Simulation summary

We ran LAK on r2SCAN geometries on an O atom (bonded to 1 In, 1 Ga and 2 Zn; 3.93 Å from the defect) at interstitial H (charge +1; as a hydroxyl; nearest metals Ga at 2.5 Å, Zn at 2.5 Å, Zn at 2.7 Å, Ga at 2.7 Å and Ga at 2.8 Å) in amorphous InGaZnO4 (a-InGaZnO4) (remark: such values missed their lab check; a learned potential made the glass; includes a lasting rearrangement of the glass) and found that its ¹⁷O C_Q is -2.97 MHz.